Calculated properties

## YAlO3 perovskite
r2SCAN0 results
calculated electronic band gap: 8.60 eV

## Nd3AlSe6 (space group Cmc21)
HSE06 results
remark: 4f levels left out
calculated electronic band gap: 2.46 eV